Calculated properties

Co4InS8 (001) (space group F-43m), 4.8 Å film
functional: PBEsol+DMFT
maximum long-time d-shell magnetic moment in the paramagnetic phase: 0.429 μ_B
largest instantaneous d-shell moment m_inst: 1.496 μ_B
quasiparticle mass renormalisation: 1.501

Cu4O3 (space group I41/amd), Cd substituting for Cu (Cd_Cu) (4-fold site), 1 in 16
functional: PBEsol+DMFT
maximum long-time d-shell magnetic moment in the paramagnetic phase: 0.847 μ_B
largest instantaneous d-shell moment m_inst: 0.948 μ_B

Mn2Co3Al (010) (space group Cmmm), 11.9 Å film
functional: PBEsol+DMFT
maximum long-time d-shell magnetic moment in the paramagnetic phase: 3.558 μ_B
largest instantaneous d-shell moment m_inst: 3.713 μ_B

MnCr2TeO8 (space group Cmmm), (010) surface, 9.6 Å film
functional: PBEsol+DMFT
remark: not the ground state
maximum long-time d-shell magnetic moment in the paramagnetic phase: 2.988 μ_B
largest instantaneous d-shell moment m_inst: 3.162 μ_B